Calculations on AgCu7 [P4/mmm] with DFT (r2SCAN) yield an interband imaginary permittivity ε″ at 3 eV of 6.5 and an interband imaginary permittivity ε″ at 5 eV of 6.3.

With DFT (r2SCAN), we obtain for ZnIr4Sc3 [P4/mmm] an interband imaginary permittivity ε″ at 0.5 eV of 39, an interband imaginary permittivity ε″ at 0.75 eV of 36, an interband imaginary permittivity ε″ at 1 eV of 40, an interband imaginary permittivity ε″ at 1.25 eV of 33, an interband imaginary permittivity ε″ at 1.5 eV of 26 and an interband imaginary permittivity ε″ at 2 eV of 14.

With DFT (r2SCAN), we obtain for Ta3ScMg2N6 [C2/m] an interband imaginary permittivity ε″ at 0.5 eV of 14, an interband imaginary permittivity ε″ at 0.75 eV of 13, an interband imaginary permittivity ε″ at 1 eV of 13, an interband imaginary permittivity ε″ at 1.25 eV of 18, an interband imaginary permittivity ε″ at 1.5 eV of 7.9 and an interband imaginary permittivity ε″ at 2 eV of 2.8.

With DFT (r2SCAN), we obtain for MnZnGa2 [P4/mmm] an interband imaginary permittivity ε″ at 0.5 eV of 56, an interband imaginary permittivity ε″ at 0.75 eV of 47, an interband imaginary permittivity ε″ at 1 eV of 39, an interband imaginary permittivity ε″ at 1.25 eV of 36, an interband imaginary permittivity ε″ at 1.5 eV of 39 and an interband imaginary permittivity ε″ at 2 eV of 32.